- Zn2Pu (Fd-3m): r²SCAN bare intraband plasma frequency ħω_p 2.49 eV, energy of the lowest-lying plasmon 12.75 eV, plasmonic quality factor −ε_1/ε_2 at 633 nm 0.59, solar absorptivity of the opaque material 34 %, visible light transmittance of a 10 nm film 23 %, mean imaginary part of the interband dielectric function from 800 to 2500 nm 58
- Ga3AgY (I4mm): r²SCAN bare intraband plasma frequency ħω_p 4.14 eV, minimum Drude plasma frequency over polarization directions 2.38 eV, energy of the lowest-lying plasmon 13.62 eV, plasmonic quality factor −ε_1/ε_2 at 633 nm 0.06, solar absorptivity of the opaque material 39 %, visible light transmittance of a 10 nm film 15 %
- PtZr (Pm-3m): r²SCAN bare intraband plasma frequency ħω_p 6.92 eV, energy of the lowest-lying plasmon 2.68 eV, transparency bandwidth above the plasmon resonance 0.00 eV, plasmonic quality factor −ε_1/ε_2 at 633 nm 1.2, solar absorptivity of the opaque material 33 %, visible light transmittance of a 10 nm film 50 %
- Au4NbTi (P4/mmm): r²SCAN bare intraband plasma frequency ħω_p 6.29 eV, minimum Drude plasma frequency over polarization directions 5.05 eV, energy of the lowest-lying plasmon 12.05 eV, plasmonic quality factor −ε_1/ε_2 at 633 nm 0.20, solar absorptivity of the opaque material 35 %, visible light transmittance of a 10 nm film 30 %